Computed values

beta-carborundum, vacant Si lattice site, charge +2, defect conc. 1E20 cm-3, w/o free-carrier scattering / HSE06 (partly with r2SCAN force constants) + T-matrix and Boltzmann transport (remark: the same calculation in r2SCAN missed its lab check on dopants that give free carriers; the defect's scattering is probably a little low; may not be converged in the phonon mesh; the change in the bonds probably reaches beyond the atoms calculated; rough, as its electronic state depends on the k-points; a lower structure may have been missed; this charge state may not be the stable one) / lattice thermal conductivity at 200 K: 239 W/(m K) / lattice thermal conductivity at 400 K: 149 W/(m K) / lattice thermal conductivity at 600 K: 112 W/(m K)